{"formula": "the aqueous cleavage of the Si-O bond of SiF3-OGe(OH)3 (a cluster model of SiGe's oxide) by water (helped by H3PO4)", "case": "3 further explicit waters, etchant at 1 mol/L, associative path", "xc": "ωB97M-V/C-PCM//B3LYP-D4", "remark": "this method missed its lab check", "Gibbs free energy of the fifth intermediate (adduct) relative to the separated reactants at 25 °C [kJ mol⁻¹]": 36.5}
{"formula": "reaction Ir(cyclo[C(CHCH3)CHCHCHCH])(cod)* → Ir(cod)* + cyclo[C(CHCH3)CHCHCHCH]* on Al/Ir-terminated IrAl(110)", "case": "cod: 1,5-cyclooctadiene", "xc": "harmonic transition-state theory on rev-vdW-DF2", "remark": "this method missed its lab check on barriers; an adsorbate's ring lies on the surface, and has nearly left its metal", "log10(kf/s⁻¹) at 200 °C": 12.3, "log10(kf/s⁻¹) at 300 °C": 12.6, "log10(kf/s⁻¹) at 400 °C": 12.8}
{"formula": "wurtzite Al0.75Sc0.25N co-doped with Mg (8.33% of cation sites) and Zr (8.33% of cation sites)", "case": "zero stress, single Al28Sc12Zr4Mg4N48 SQS, homogeneous polarization switching via the nonpolar h-BN-like phase", "xc": "r2SCAN+rVV10", "remark": "not checked against measurements", "barrier height for polarization switching [meV per formula unit]": 54.5, "relative energy of the reversed state (initial state = 0, dopants not redistributed) [meV per formula unit]": 5.0, "ferroelectric polarization Ps along c, half of the total reversal 2P_s [μC/cm²]": 103.9}
{"formula": "H_i in a-In-Hf-O (In:Hf = 5:1)", "case": "sample #4, 155 atoms", "xc": "r2SCAN + transition-state theory", "remark": "a learned potential made the glass; the activation energy is too high, to judge by measurements on In-Ga-Zn oxides", "log10 D_eff [cm²/s] (T = 100 °C, EF = CBM, trapping at q = -1)": -17.3, "log10 D_eff [cm²/s] (T = 200 °C, EF = CBM, trapping at q = -1)": -14.0, "log10 D_eff [cm²/s] (T = 300 °C, EF = CBM, trapping at q = -1)": -11.8, "log10 D_eff [cm²/s] (T = 400 °C, EF = CBM, trapping at q = -1)": -10.2}
{"formula": "C", "sg": "Fd-3m", "case": "Be–O defect pair (Be_C–O_C), charge -1, spin 1/2, about Cs symmetry, nucleus: O with 2 C at 1.45 Å and 1 Be at 1.62 Å, part of the defect, 2.07 Å from the atom with the most spin", "xc": "HSE06", "isotropic ¹⁷O hyperfine constant A_iso [MHz]": -173, "¹⁷O anisotropic HFCC A_aniso (A∥ = A_iso + 2A_aniso) [MHz]": -14.5, "N↑ − N↓ in the atom's Voronoi cell [electrons]": 0.096, "integrated s spin density inside the atomic PAW sphere [electrons]": 0.018, "local p-channel spin population (PAW-sphere projection) [electrons]": 0.064}
{"formula": "CH2C* dissociation to CHC* + H* on the RuAl(110) surface exposing both Al and Ru", "xc": "RPBE//rev-vdW-DF2", "activation energy (Ea) relative to the adsorbed reactant state [eV]": 0.78}
{"formula": "Mg-Zr co-doped h-BN-like AlN (8.33% Mg, 8.33% Zr of cation sites), constrained to be planar", "case": "wz (0001) in-plane lattice, ε∥ = +3%, 1 SQS, Al40Mg4Zr4N48", "xc": "r2SCAN+rVV10", "remark": "not checked against measurements", "unit-cell edge length a [Å]": 3.269, "unit-cell edge c [Å]": 4.340}
{"formula": "uncovered (111) face of platinum", "case": "C atom (bonded to 2 O and C) of intact adsorbed acetic acid, surface coverage 0.94 nm⁻²", "xc": "PBEsol ΔSCF on r2SCAN+rVV10 geometries", "remark": "not checked against measurements", "work-function-corrected C 1s BE shift (adsorbate-free surface Φ added) relative to C bonded to 2 O and C in gas-phase AcOH [eV]": -1.70}
{"formula": "clean InN(000-1) with a 2×2 In-adatom reconstruction", "case": "reaction N2H4(g) → N2H3* + H* (dissociative adsorption; N2H3 goes to the In adatom and H to the N rest atom) at an adatom and the nearest rest atom (bare In and bare N), lateral cell area of 1.30 nm²", "xc": "transition-state theory on HSE06-D3(BJ)//r2SCAN+rVV10", "remark": "r2SCAN+rVV10 missed its lab check on barriers", "log10 k (s⁻¹) for barrier crossing from the adsorbed state, 400 °C": 11.1, "log10 k (s⁻¹) for barrier crossing from the adsorbed state, 550 °C": 11.4, "log10 k (s⁻¹) for barrier crossing from the adsorbed state, 700 °C": 11.6}
{"formula": "tetragonal SrTiO3", "sg": "I4/mcm", "case": "vanadium (V, which isn't a vacancy) on Ti's site, net spin 0 μB at charge +1 and 1 μB at charge 0", "xc": "DD-r2SCAN", "remark": "depends on the cell's size; may include a distortion of the host itself; from an extrapolated curve; such barriers missed their lab check, and real ones can be far lower", "classical barrier to electron trapping by the defect in charge state +1, from configuration-coordinate curves [eV]": 0.07}
{"formula": "hydrogen interstitial (H_i) in a-In-W-Zn-O with In:W:Zn = 3:1:2", "case": "sample #4, 155 atoms", "xc": "HISS", "remark": "a learned potential made the glass; the activation energy is too high, to judge by measurements on In-Ga-Zn oxides", "migration energy for long-range transport measured from the global-minimum site, charge state +1 [eV]": 1.63}
{"formula": "reaction MoCp2Cl2* + Al(CH3)3* → MoCp2Cl* + Al(CH3)3Cl* on Mo(110)", "xc": "RPBE//rev-vdW-DF2", "remark": "the barrier may be far too high, as the path may not begin at the reactant's lowest pose; only an estimate, as no saddle converged", "ΔE‡ from the separately adsorbed reactants [eV]": 0.58}
{"formula": "amorphous ternary oxide containing gallium and zinc in a mole ratio of 2 to 1", "case": "Zn atom (bonded to 4 O; 3.61 Å from the defect) at interstitial H (charge +1; as a hydroxyl; nearest metals Ga at 2.4 Å, Zn at 2.5 Å, Ga at 2.5 Å, Ga at 2.6 Å and Zn at 3.3 Å)", "xc": "HSE06 on r2SCAN geometries", "remark": "such values missed their lab check; a learned potential made the glass; the sign means little, as η is near 1", "nuclear quadrupole coupling constant C_Q of ⁶⁷Zn [MHz]": 28.3}
{"formula": "Ge substituting for Cu at the (211) twin boundary in θ-CuAl2", "case": "one solute atom per 0.74 nm²", "xc": "RPBE", "remark": "not checked against measurements", "Rice-Wang embrittlement energy per solute atom, signed negative for embrittlers and positive for cohesion enhancers, solute at its lowest-energy site on either fracture surface [eV]": -1.12}
{"formula": "amorphous ternary oxide containing indium and zinc in a mole ratio of 1 to 3", "case": "O atom (bonded to 4 Zn; 3.05 Å from the defect) at an O vacancy (charge 0; the missing O was bonded to 1 In and 3 Zn; nearest metals Zn at 1.5 Å, Zn at 1.5 Å, In at 2.1 Å, Zn at 2.5 Å and Zn at 3.0 Å)", "xc": "HSE06 on r2SCAN geometries", "remark": "such values missed their lab check; a learned potential made the glass; it may ionize in a larger cell", "oxygen-17 quadrupolar coupling C_Q [MHz]": -2.41}
{"formula": "MFM capacitor at V = 0 (film: Pca21 Hf0.5Zr0.5O2 (001), both electrodes: IrO2 (100) with O termination)", "case": "8 cation planes thick, ordered alloy, rutile IrO2 strained to fit the film, abrupt single-domain model, polarization counted from cubic fluorite, with 1 O removed for each outermost cation at its top interface, polarized away from the top interface", "xc": "r2SCAN+rVV10", "remark": "not checked against measurements; an electrode reconstructed; the reference film became distorted at an interface; includes any change in the interface's reconstruction", "ΔE vs. stoichiometric interface (ref. O2, 0 K, no correction) [eV per O removed]": 3.13}
{"formula": "amorphous In-Ga-Zn oxide (In:Ga:Zn = 1:4:1)", "case": "O atom (neighbours Ga at 1.81 Å (which has 4 O), Zn at 1.98 Å (4 O), In at 2.08 Å (5 O)), defect-free, quenched sample 4, 1 eV broadening, energy scale calibrated to ZnO's measured peak", "xc": "LAK with a full core hole on r2SCAN geometries", "remark": "such values missed their lab check; a learned potential made the glass", "onset energy of the oxygen K-edge NEXAFS spectrum at the 0.25 Mb level [eV]": 531.87, "center of gravity of the O K-edge absorption from 528 to 548 eV [eV]": 538.75, "energy position of peak 1 of 3 in the O K-edge X-ray absorption near-edge structure [eV]": 533.3, "O K-edge absorption peak energy (2nd of 3 peaks) [eV]": 538.6, "E_peak (O K-edge absorption, peak 3 of 3) [eV]": 544.1}
{"formula": "amorphous In-Ga-Zn oxide (In:Ga:Zn = 1:2:1)", "case": "O atom (bonded to 1 In, 1 Ga and 1 Zn at 1.84 to 2.07 Å), defect-free, quenched sample 7", "xc": "LAK on r2SCAN geometries", "remark": "such values missed their lab check; a learned potential made the glass", "oxygen-17 quadrupolar coupling C_Q [MHz]": -3.55}
{"formula": "GaN", "case": "Li–Mg defect pair (Li_Ga–Mg_Ga), charge -1, spin 1, about Cs symmetry, nucleus: Ga with 4 N at 1.95 Å, 5.99 Å from the atom with the most spin", "xc": "PBEsol on HSE06 geometries", "remark": "the isotropic part lacks core polarization", "⁶⁹Ga isotropic hyperfine coupling [MHz]": -7.41, "⁶⁹Ga anisotropic hyperfine parameter b (A∥ = a + 2b) [MHz]": 0.28}
{"formula": "hydroxylated α-Al2O3(0001) surface with 15.3 bridging OH groups per nm²", "case": "C atom (in a molecule with no bond to the surface; bonded to 3 C and Ru; one of 2 alike) of intact adsorbed Ru(EtCp)2, surface coverage 0.73 nm⁻²", "xc": "r2SCAN on r2SCAN+rVV10 geometries", "net Bader charge of the carbon atom in the ground state [e]": -0.07, "Bader atomic charge q(C) in the core-hole final state, hole charge counted [e]": -1.23, "core-hole-induced increase in the adsorbate's Bader electron count (overestimates CT)": 0.06}
{"formula": "reactant complex for gas-phase oxidative addition of SiH2Cl2 to RuH2(PF3)3 to give RuH3(SiHCl2)(PF3)3", "case": "spin-zero state", "xc": "r2SCAN-D4//ωB97X-D3(BJ)", "remark": "not checked against measurements", "enthalpy change from the free reactants at 298 K [kJ mol⁻¹]": -70.5}
{"formula": "O vacancy near the interface of SiO2 on Si3N4 (model 2)", "case": "1.3 Å from interface 1 in a-SiO2, coordinated by 2 Si", "xc": "HSE06", "remark": "one site in one model; includes a wider rearrangement of the stack; this method missed its lab check", "(0/-1) charge transition level above the a-Si3N4 VBM [eV]": 3.30, "(0/-1) charge transition level below the CBM of amorphous Si3N4 [eV]": 1.14, "(0/-1) charge transition level above the a-SiO2 VBM [eV]": 6.04, "(0/-1) charge transition level below the CBM of amorphous SiO2 [eV]": 1.44, "(-1/-2) charge transition level above the a-Si3N4 VBM [eV]": 3.78, "(-1/-2) charge transition level below the CBM of amorphous Si3N4 [eV]": 0.66}
{"formula": "dissociation of adsorbed SiClCH3 into adsorbed CH3 and SiCl on Si/Ti-terminated C54-TiSi2(131) (axis setting a < b < c)", "xc": "harmonic transition-state theory on optB88-vdW//rev-vdW-DF2", "remark": "the same calculation in rev-vdW-DF2 missed its lab check on barriers", "log10(kf/s⁻¹) at 200 °C": -1.8, "log10(kf/s⁻¹) at 300 °C": 0.7, "log10(kf/s⁻¹) at 400 °C": 2.4, "log10 of the reverse rate coefficient in s⁻¹ per surface site at 300 °C, for unit coverages of the reacting species": 2.7}
{"formula": "amorphous InGaZnO4 generated with a cooling rate of 3 K/ps", "case": "O atom (bonded to 1 In and 2 Ga; 2.89 Å from the defect) at an O vacancy with one H 3.7 Å away (charge -1; as H on metal; the missing O was bonded to 1 In, 1 Ga and 2 Zn; the metals nearest to the vacant site are Ga at 1.2 Å, Ga at 1.7 Å, Ga at 2.8 Å, Zn at 3.0 Å and In at 3.3 Å)", "xc": "HSE06 on r2SCAN geometries", "remark": "such values missed their lab check; a learned potential made the glass; it may ionize in a larger cell; metals trap two of the electrons, and in HSE06 such forms are almost never as stable as charge +1", "oxygen-17 quadrupolar coupling C_Q [MHz]": 5.85}